Computed values

MoPd2Pt12V [I4/mmm, #139] by DFT-LDA (remark: doubtful: it includes the strain energy of another functional's geometry) -> VPt6Pd–MoPt6Pd mixing energy (P4/mmm endmembers as reference) -0.606 meV per atom